Simulation summary

According to PBE, BaMg2 (P63/mmc) has a net spin moment of 0.00 μB per atom. According to r2SCAN, Na4CoH6 (Im-3m) has a net spin moment of 0.00 μB per atom. According to r2SCAN+rVV10, Ba4CdZnP4 (P21) has a net spin moment of 0.00 μB per atom. According to r2SCAN, BaMnIn2O5 (I4/mcm) has a net spin moment of 0.00 μB per atom. According to r2SCAN+U, ZnCo3O4 (Pm) has a net spin moment of 0.00 μB per atom. According to r2SCAN, Mn6Ni16As7 (Fm-3m) (remark: the magnetic order is undecided) has a net spin moment of 0.89 μB per atom. At the r2SCAN+rVV10 level, LaWO3N (P1) shows a net spin moment of 0.00 μB per atom. At the r2SCAN+rVV10 level, palladium phosphide sulfide (Pbcn) shows a net spin moment of 0.00 μB per atom. According to r2SCAN+rVV10, Ca5Sb3 (Pnma) (remark: the magnetic order is undecided) has a net spin moment of 0.12 μB per atom. At the r2SCAN level, NbBeSi (P63/mmc) shows a net spin moment of 0.00 μB per atom. At the r2SCAN+U+rVV10 level, Ba2MnSbO6 (I4/mmm) shows a net spin moment of 0.40 μB per atom. According to r2SCAN, LiCrMoCl7 (Pc) has a net spin moment of 0.30 μB per atom. According to r2SCAN, La2MgZn2 (P4/mbm) has a net spin moment of 0.26 μB per atom. At the r2SCAN+rVV10 level, NaBeN (Pnma) shows a net spin moment of 0.00 μB per atom. According to r2SCAN+rVV10, KCrCl2 (C2/m) has a net spin moment of 0.00 μB per atom. At the PBE level, LuB3O6 (P63/mmc) shows a net spin moment of 0.00 μB per atom. According to PBE, CsIF6 (Cmcm) has a net spin moment of 0.00 μB per atom. According to r2SCAN, lanthanum platinum bismuthide (P63mc) has a net spin moment of 0.00 μB per atom. At the r2SCAN level, ZnPdF6 (R-3) shows a net spin moment of 0.00 μB per atom. At the PBE level, NaSb(BF4)F3 (P1) shows a net spin moment of 0.00 μB per atom. At the r2SCAN level, inverse spinel copper(II) gallate (Imma) shows a net spin moment of 0.00 μB per atom. At the r2SCAN level, bismuth dioxide (C2/c) shows a net spin moment of 0.00 μB per atom. According to r2SCAN, filled skutterudite CaFe4Sb12 has a net spin moment of 0.00 μB per atom. At the r2SCAN level, ScZr4NbAl2 (I4/mmm) shows a net spin moment of 0.00 μB per atom.